## AlN(10$\bar{1}$0) slab with each top Al terminated by a single NH$_2$ and each top N by a single H, surface N atom (bonded to 3 Al, and to Al of the adsorbate; 1.6 Å below the adsorbate-free surface's top heavy atom) beside the adsorbed product of the step N-H* + N-AlEt2* → (N)2AlEt* + C2H6 (earlier: AlEt3 monomer binds at N-H and loses Et as C2H6), adsorption density 1.08 nm⁻²
r2SCAN on r2SCAN+rVV10 geometries results
remark: the product may have lower forms
Bader charge of N (ground state): -2.39 e
Bader charge of N (with the core hole, counting its charge): -1.77 e

## beta-Si3N4 [P63/m], vacancy of N, charge -1, on the N site with 3 Si at 1.73 to 1.74 Å, atom: N with 3 Si at 1.68 to 1.73 Å, 3.1 Å from the defect
DFT (r2SCAN) results
remark: the vacancy's electrons may be shared out unevenly
Bader charge of N (ground state): -2.34 e
change in the Bader charge of N (from the perfect crystal): -0.03 e

## adsorbate-free W(110), N atom (bonded to 2 C and Hf) of intact adsorbed Hf(NMe2)4, adsorption density 0.88 nm⁻²
r2SCAN on r2SCAN+rVV10 geometries results
remark: at best metastable, as a reacted form is lower; the hole is probably overscreened in this small cell; a charge-transfer final state, so the main line may lie higher
Bader charge of N (with the core hole, counting its charge): -1.19 e
adsorbate's gain of Bader electrons with the core hole (which overstates the charge transfer): 0.71

## gaseous isocyanic acid (HNCO), N atom (bonded to H and C), molecule in isolation
r2SCAN on r2SCAN+rVV10 geometries results
Bader charge of N (ground state): -1.32 e
Bader charge of N (with the core hole, counting its charge): -1.16 e